Relaxed structures from a DFT study of O2 adsorbed on hydroxylated monoclinic ZrO2(-111), with 2.3 terminal OH, 2.3 bridging OH and 2.3 H2O per nm²

They can include metastable forms and reference structures, such as a clean host or a free molecule. Learned potentials proposed many of the starting structures, and made any amorphous part.

A slab (H24O86Zr36, net moment 2 μB), relaxed in r2SCAN+rVV10 with the first 54 atoms held:
146
Lattice="11.9703 0 0 -4.9808 11.1149 0 0 0 28" pbc="T T F"
H 5.86 0.413 5.001
H 0.212 4.119 5
H 6.529 7.819 5
H 2.756 1.686 5.136
H 9.077 5.382 5.142
H 3.428 9.094 5.138
O 3.111 2.58 5.241
H 2.304 3.185 5.204
O -2.541 6.278 5.242
H 8.622 6.88 5.203
O 3.781 9.988 5.242
H 2.974 10.592 5.203
O 6.649 0.411 5.551
O 0.999 4.117 5.552
O 7.317 7.815 5.551
H 7.423 2.475 5.791
H 1.771 6.178 5.792
H -3.879 9.885 5.791
O 7.936 3.178 6.227
O 2.284 6.881 6.227
O -3.366 10.587 6.227
O 10.723 0.509 6.805
O 5.073 4.215 6.805
O -0.578 7.92 6.805
O 4.259 0.51 6.94
O -1.391 4.214 6.941
O 4.928 7.92 6.941
Zr 3.949 6.026 7.35
Zr -1.702 9.731 7.35
Zr 9.599 2.321 7.351
Zr 3.822 2.596 7.441
Zr -1.828 6.301 7.441
Zr 4.492 10.006 7.441
O 8.315 0.715 7.514
O 2.665 4.42 7.515
O -2.986 8.125 7.513
Zr 6.312 0.16 7.612
O 1.773 2 7.566
Zr 0.662 3.865 7.612
O 8.094 5.705 7.568
Zr 6.982 7.569 7.612
O 2.442 9.41 7.565
Zr 0.514 0.441 7.912
Zr 6.833 4.146 7.912
Zr 1.183 7.851 7.912
O 5.869 2.146 8.228
O 0.219 5.851 8.228
O 6.539 9.556 8.228
O -0.573 2.288 8.497
O 5.747 5.994 8.497
O 0.096 9.698 8.497
O 8.567 3.174 8.825
O 2.917 6.88 8.825
O -2.733 10.584 8.825
O 3.771 2.892 9.493
O -1.88 6.598 9.494
O 4.44 10.302 9.494
O 6.674 0.198 9.879
O 1.023 3.902 9.878
O 7.344 7.607 9.879
O 0.222 0.333 10.048
O 6.541 4.038 10.048
O 0.89 7.745 10.048
Zr 5.517 2.042 10.401
Zr -0.134 5.747 10.4
Zr 6.186 9.452 10.401
O 4.249 0.457 10.661
Zr -0.256 2.344 10.659
O -1.402 4.162 10.66
Zr 6.064 6.049 10.66
O 4.919 7.867 10.662
Zr 0.412 9.755 10.665
O 9.735 1.735 10.837
Zr 8.588 3.555 10.846
O 4.085 5.44 10.836
Zr 2.938 7.261 10.845
O -1.565 9.144 10.839
Zr -2.711 10.964 10.847
Zr 8.471 0.149 11.077
Zr 2.82 3.855 11.075
Zr -2.83 7.558 11.077
O 1.788 1.857 11.448
O 8.108 5.561 11.449
O 2.456 9.269 11.448
O 7.309 1.996 11.614
O 1.659 5.704 11.609
O -3.99 9.406 11.613
O 4.571 3.006 11.984
O -1.082 6.709 11.985
O 5.24 10.416 11.985
O -0.254 2.692 12.69
O 6.067 6.394 12.691
O 0.414 10.105 12.697
O 8.91 3.605 13.004
O 3.261 7.31 13.001
O -2.387 11.015 13.008
O 8.118 0.041 13.236
O 2.464 3.752 13.23
O -3.187 7.448 13.236
Zr 1.499 1.75 13.588
Zr 7.82 5.453 13.592
Zr 2.171 9.159 13.589
O 0.25 0.183 13.948
Zr 7.67 2.019 13.869
O 6.569 3.888 13.95
Zr 2.019 5.726 13.865
O 0.917 7.593 13.942
O 6.333 8.877 13.949
Zr -3.628 9.429 13.865
O 5.661 1.465 13.96
Zr 4.513 3.303 14.029
O 0.012 5.17 13.95
Zr -1.137 7.003 14.031
Zr 5.185 10.708 14.031
Zr -1.273 3.577 14.163
Zr 5.048 7.282 14.162
Zr -0.604 10.99 14.179
O -1.581 9.076 14.55
O 9.718 1.675 14.556
O 4.068 5.38 14.556
O 3.259 1.702 14.677
O -2.389 5.39 14.694
O 3.934 9.095 14.691
O 0.404 2.732 15.271
O 6.724 6.438 15.271
O 1.095 10.131 15.264
H 0.917 3.446 15.692
H 7.236 7.155 15.69
H 1.603 10.845 15.69
O 7.319 1.716 15.927
O 1.667 5.427 15.923
O -3.981 9.123 15.923
O 5.212 3.281 16.247
O -0.43 6.998 16.246
O 5.889 10.701 16.247
H 11.239 0.475 16.349
H 6.012 2.672 16.278
H 0.366 6.381 16.278
H -0.056 7.885 16.346
H 6.684 10.087 16.282
H 5.574 4.171 16.363
H 8.11 1.712 16.474
H 2.458 5.419 16.471
H -3.193 9.084 16.473
O -1.166 11.088 16.939
O -1.11 10.117 17.651

A slab (H24O86Zr36, net moment 2 μB), relaxed in r2SCAN+rVV10 with the first 54 atoms held:
146
Lattice="11.9703 0 0 -4.9808 11.1149 0 0 0 28" pbc="T T F"
H 5.86 0.413 5.001
H 0.212 4.119 5
H 6.529 7.819 5
H 2.756 1.686 5.136
H 9.077 5.382 5.142
H 3.428 9.094 5.138
O 3.111 2.58 5.241
H 2.304 3.185 5.204
O -2.541 6.278 5.242
H 8.622 6.88 5.203
O 3.781 9.988 5.242
H 2.974 10.592 5.203
O 6.649 0.411 5.551
O 0.999 4.117 5.552
O 7.317 7.815 5.551
H 7.423 2.475 5.791
H 1.771 6.178 5.792
H -3.879 9.885 5.791
O 7.936 3.178 6.227
O 2.284 6.881 6.227
O -3.366 10.587 6.227
O 10.723 0.509 6.805
O 5.073 4.215 6.805
O -0.578 7.92 6.805
O 4.259 0.51 6.94
O -1.391 4.214 6.941
O 4.928 7.92 6.941
Zr 3.949 6.026 7.35
Zr -1.702 9.731 7.35
Zr 9.599 2.321 7.351
Zr 3.822 2.596 7.441
Zr -1.828 6.301 7.441
Zr 4.492 10.006 7.441
O 8.315 0.715 7.514
O 2.665 4.42 7.515
O -2.986 8.125 7.513
Zr 6.312 0.16 7.612
O 1.773 2 7.566
Zr 0.662 3.865 7.612
O 8.094 5.705 7.568
Zr 6.982 7.569 7.612
O 2.442 9.41 7.565
Zr 0.514 0.441 7.912
Zr 6.833 4.146 7.912
Zr 1.183 7.851 7.912
O 5.869 2.146 8.228
O 0.219 5.851 8.228
O 6.539 9.556 8.228
O -0.573 2.288 8.497
O 5.747 5.994 8.497
O 0.096 9.698 8.497
O 8.567 3.174 8.825
O 2.917 6.88 8.825
O -2.733 10.584 8.825
O 3.771 2.892 9.494
O -1.879 6.598 9.494
O 4.44 10.303 9.494
O 6.674 0.198 9.879
O 1.023 3.903 9.88
O 7.344 7.607 9.879
O 0.221 0.335 10.048
O 6.541 4.039 10.048
O 0.891 7.744 10.048
Zr 5.517 2.042 10.401
Zr -0.134 5.747 10.401
Zr 6.186 9.452 10.4
O 4.25 0.458 10.662
Zr -0.257 2.345 10.665
O -1.402 4.162 10.66
Zr 6.064 6.049 10.659
O 4.919 7.867 10.661
Zr 0.414 9.754 10.66
O 9.736 1.735 10.839
Zr 8.59 3.555 10.847
O 4.085 5.44 10.837
Zr 2.938 7.26 10.846
O -1.565 9.145 10.837
Zr -2.713 10.966 10.845
Zr 8.471 0.148 11.077
Zr 2.82 3.854 11.077
Zr -2.83 7.56 11.076
O 1.787 1.859 11.448
O 8.108 5.562 11.448
O 2.458 9.267 11.449
O 7.311 1.997 11.613
O 1.659 5.702 11.614
O -3.991 9.409 11.609
O 4.571 3.006 11.985
O -1.079 6.711 11.985
O 5.238 10.414 11.985
O -0.255 2.695 12.697
O 6.067 6.397 12.69
O 0.418 10.099 12.691
O 8.914 3.606 13.008
O 3.26 7.311 13.004
O -2.389 11.015 13.002
O 8.114 0.039 13.236
O 2.468 3.747 13.236
O -3.186 7.457 13.231
Zr 1.501 1.749 13.589
Zr 7.819 5.456 13.587
Zr 2.17 9.159 13.591
O 0.248 0.184 13.943
O 5.663 1.467 13.949
Zr 7.673 2.019 13.866
O 6.57 3.889 13.948
Zr 2.02 5.724 13.868
Zr -3.631 9.431 13.865
Zr 4.515 3.298 14.031
O 0.011 5.17 13.96
Zr -1.137 7.009 14.029
O 0.919 7.594 13.95
O 6.332 8.876 13.951
Zr 5.183 10.709 14.031
Zr -1.274 3.58 14.179
Zr 5.047 7.283 14.162
Zr -0.602 10.988 14.161
O 9.721 1.667 14.551
O 4.068 5.38 14.556
O -1.583 9.085 14.556
O 3.265 1.686 14.691
O -2.39 5.407 14.677
O 3.931 9.095 14.694
O 0.426 2.722 15.265
O 6.724 6.437 15.271
O 1.074 10.143 15.271
H 0.933 3.438 15.691
H 7.237 7.151 15.693
H 1.586 10.859 15.691
O 7.321 1.714 15.924
O 1.668 5.421 15.927
O -3.983 9.133 15.924
O 5.219 3.293 16.247
O -0.437 6.988 16.248
O 5.89 10.703 16.246
H 11.242 0.476 16.347
H 6.014 2.68 16.284
H 0.363 6.378 16.278
H 6.687 10.087 16.278
H 5.587 4.182 16.351
H -0.072 7.877 16.362
H 8.11 1.675 16.471
H 2.46 5.417 16.474
H -3.192 9.125 16.471
O 10.145 3.679 16.945
O 10.211 2.702 17.649

A slab (H24O86Zr36, net moment 2 μB), relaxed in r2SCAN+rVV10 with the first 54 atoms held:
146
Lattice="11.9703 0 0 -4.9808 11.1149 0 0 0 28" pbc="T T F"
H 5.86 0.413 5.001
H 0.212 4.119 5
H 6.529 7.819 5
H 2.756 1.686 5.136
H 9.077 5.382 5.142
H 3.428 9.094 5.138
O 3.111 2.58 5.241
H 2.304 3.185 5.204
O -2.541 6.278 5.242
H 8.622 6.88 5.203
O 3.781 9.988 5.242
H 2.974 10.592 5.203
O 6.649 0.411 5.551
O 0.999 4.117 5.552
O 7.317 7.815 5.551
H 7.423 2.475 5.791
H 1.771 6.178 5.792
H -3.879 9.885 5.791
O 7.936 3.178 6.227
O 2.284 6.881 6.227
O -3.366 10.587 6.227
O 10.723 0.509 6.805
O 5.073 4.215 6.805
O -0.578 7.92 6.805
O 4.259 0.51 6.94
O -1.391 4.214 6.941
O 4.928 7.92 6.941
Zr 3.949 6.026 7.35
Zr -1.702 9.731 7.35
Zr 9.599 2.321 7.351
Zr 3.822 2.596 7.441
Zr -1.828 6.301 7.441
Zr 4.492 10.006 7.441
O 8.315 0.715 7.514
O 2.665 4.42 7.515
O -2.986 8.125 7.513
Zr 6.312 0.16 7.612
O 1.773 2 7.566
Zr 0.662 3.865 7.612
O 8.094 5.705 7.568
Zr 6.982 7.569 7.612
O 2.442 9.41 7.565
Zr 0.514 0.441 7.912
Zr 6.833 4.146 7.912
Zr 1.183 7.851 7.912
O 5.869 2.146 8.228
O 0.219 5.851 8.228
O 6.539 9.556 8.228
O -0.573 2.288 8.497
O 5.747 5.994 8.497
O 0.096 9.698 8.497
O 8.567 3.174 8.825
O 2.917 6.88 8.825
O -2.733 10.584 8.825
O 3.771 2.894 9.493
O -1.879 6.599 9.494
O 4.441 10.303 9.493
O 6.674 0.198 9.878
O 1.024 3.902 9.879
O 7.344 7.608 9.88
O 0.222 0.334 10.048
O 6.541 4.04 10.048
O 0.891 7.744 10.048
Zr 5.516 2.043 10.4
Zr -0.134 5.747 10.401
Zr 6.187 9.452 10.4
O 4.248 0.457 10.658
Zr -0.256 2.344 10.66
O -1.401 4.162 10.659
Zr 6.063 6.051 10.666
O 4.918 7.867 10.659
Zr 0.413 9.754 10.658
O 9.737 1.736 10.837
Zr 8.588 3.557 10.845
O 4.086 5.439 10.84
Zr 2.939 7.26 10.846
O -1.565 9.145 10.839
Zr -2.712 10.965 10.846
Zr 8.471 0.151 11.075
Zr 2.82 3.853 11.077
Zr -2.83 7.559 11.078
O 1.788 1.857 11.449
O 8.107 5.564 11.448
O 2.458 9.268 11.446
O 7.309 2 11.608
O 1.66 5.702 11.612
O -3.992 9.407 11.614
O 4.567 3.002 11.985
O -1.081 6.706 11.987
O 5.241 10.415 11.984
O -0.25 2.694 12.691
O 6.067 6.404 12.698
O 0.418 10.107 12.688
O 8.914 3.606 13.002
O 3.266 7.312 13.008
O -2.39 11.016 13.003
O 8.115 0.049 13.229
O 2.463 3.744 13.237
O -3.182 7.453 13.238
Zr 1.502 1.749 13.591
Zr 7.822 5.455 13.589
Zr 2.169 9.162 13.584
O 0.249 0.185 13.946
Zr 7.671 2.023 13.865
O 6.568 3.889 13.936
Zr 2.024 5.727 13.865
O 0.918 7.597 13.936
Zr -3.63 9.43 13.87
O 5.664 1.466 13.954
Zr 4.515 3.299 14.03
O 0.017 5.173 13.96
Zr -1.134 7.004 14.032
O 6.332 8.876 13.965
Zr 5.184 10.714 14.027
Zr -1.271 3.579 14.163
Zr 5.048 7.284 14.182
Zr -0.603 10.988 14.163
O 4.073 5.37 14.544
O 9.72 1.676 14.557
O -1.581 9.086 14.556
O 3.262 1.685 14.694
O -2.385 5.391 14.692
O 3.928 9.115 14.675
O 0.405 2.73 15.273
O 6.744 6.422 15.265
O 1.075 10.14 15.272
H 0.919 3.438 15.7
H 7.25 7.128 15.703
H 1.587 10.855 15.692
O 7.322 1.73 15.924
O 1.689 5.462 15.928
O -3.979 9.143 15.93
O 5.222 3.301 16.244
O -0.426 7.014 16.245
O 5.879 10.687 16.248
H 6.02 2.688 16.279
H 5.589 4.19 16.344
H 0.379 6.41 16.283
H -0.069 7.908 16.343
H 6.688 10.085 16.275
H 11.212 0.464 16.37
H 8.114 1.724 16.47
H 2.486 5.435 16.465
H -3.189 9.142 16.479
O 4.47 7.392 16.946
O 3.75 8.176 17.511
